According to DFT-PBEsol, FeNiPt5 (Imm2, #44) has a mean distance from Pt to its 12 nearest neighbours of 2.713 Å.

At the DFT-PBEsol level, the Sc5AuAl4(110) surface (P4/mmm, #123) (9.5 Å thin film) shows a work function of 3.64 eV.

According to r2SCAN+SOC, a neutral silver-site vacancy (V_Ag) in ScZrIrAg (F-43m, #216) (simulation box of 32 atoms) has a density of states within about 0.4 eV of the Fermi level of 0.693 states/eV per atom.

At the DFT-HSE06 level, Mg2AlGa3Te8 (C2) shows a computed band gap of 2.32 eV.

At the PET-OMAD-S (machine-learned potential) level, Cu2HgSiS4 (I-42m, #121) shows an energy of formation of -0.45 eV per atom.

According to BEEF-vdW, Ge substituting for Al in AlVO4 (F-43m) (1 in 8) has a net spin moment of the cell of 1 μB and a largest spin moment on one atom of 0.216 μB.

At the RS-DDH level, Cu3VS2Te2 (Cmm2, #35) shows a computed widest gap near the Fermi level of 1.247 eV and a computed gap between filled and empty levels of 1.247 eV.

At the DFT-r2SCAN level, the PdGaO2(11-20) surface (R-3m, #166) (5.9 Å thin film) shows a surface energy of 1.38 J/m².

At the DFT (LDA) level, SrAg5Se4 (Immm, #71) shows a density of states within about 0.2 eV of the Fermi level of 0.455 states/eV per atom.

At the DFT-PBEsol level, the MnAu8Cu2(001) surface (C2/m, #12) (12.1 Å thin film) shows a work function of 4.75 eV.

According to DFT-HSE06, the Pt2PdSi4(10-11) surface (R-3m, #166) (9.9 Å thin film) (remark: doubtful: it includes the strain energy of another functional's geometry) has a surface energy of 1.08 J/m².

At the DFT-HSE06 level, TiVAs (P4/nmm) shows a density of states within about 0.2 eV of the Fermi level of 0.486 states/eV per atom.

At the PBEsol+D3 level, sulfur-site bromine (Br_S) (next to 3 Cu and 1 Si) in Cu2SiS3 (Cmc2_1, #36) (on 1 of 18 sublattice sites) shows a net spin moment of the cell of 0.985 μB and a largest spin moment on one atom of 0.173 μB.

According to DFT-PBEsol, LaPd2GeSb (P4/nmm, #129) (remark: without LO-TO splitting) has a top optical phonon of 234 cm⁻¹.

At the rVV10 level, a two-dimensional crystal of Ta2TiPt2Se10 (Cm, #8) (2L) shows a cleavage energy of 0.49 J/m².

According to PET-OMat-S (machine-learned potential), a neutral indium antisite on the aluminum site (In_Al) in In5Al2As7 (I-4m2, #119) (pure-element reservoirs, 28-atom supercell) has a defect formation energy of 0.43 eV.